compound  case  functional  remark  E_a from the adsorbed state [eV]  transition-state energy referenced to the reactants at infinite separation [eV]
amorphous SiO2 surface with a Si-CH3 density of 4.1 nm⁻²  reaction aniline → NHPh* + H* (by N-H scission, opening one of the surface's Si-O bonds), slab cell with a surface area of 1.45 nm²  optB88-vdW//r2SCAN+rVV10  r2SCAN+rVV10 missed its lab check on barriers; may include the release of crowding strain; one patch of a glass that a learned potential made; the saddle covers only part of the step; the slab may have a lower form  1.38  0.34